When Cs2MgFeH6 [P-3m1] is calculated with r2SCAN, the E_f is -0.30 eV per atom. When a neutral vacancy on the hafnium sublattice (15-fold site) in Hf5Mo5Ge6 [P321] (32-atom supercell, referenced to the pure elements) is calculated with r2SCAN+SOC (remark: doubtful: it includes the strain energy of another functional's geometry), the formation enthalpy is 2.61 eV. When Ga substituting for Ge in GeSi2O6 [C2/c] (1 in 4) is calculated with PBEsol, the theoretical largest gap near EF is 4.416 eV and the theoretical E_gap (HOMO-LUMO) is 0.000 eV. When the (11-20) face of SrLaCu2Sb2 [P-3m1] (film 8.8 angstroms in thickness) is calculated with PBEsol, the E_surf is 1.05 J/m².